We ran r2SCAN on self-trapped holes (a peroxide at charge +2) in amorphous In-Ga-Zn oxide (In:Ga:Zn = 1:4:1) (Fermi level at the conduction band minimum, against the perfect film) (remark: a learned potential made the glass; not checked against measurements, and a related check on crystals missed) and found that its standard deviation of formation energies over sites, Fermi level at the valence band edge, charge state +2 is 0.47 eV.